DFT results

| Crystal | Symmetry | System | Functional | Result |
|---|---|---|---|---|
| CaPdCoAs2 | P-4m2, No. 115 | - | optB88-vdW | magnetization M 0.00 Bohr magnetons per atom |
| Sn5Ge3Si4 | P3m1 | -4.5% uniaxial strain along [1-100] | PBEsol | stress along the uniaxial loading direction (positive for tension) -3.644 GPa |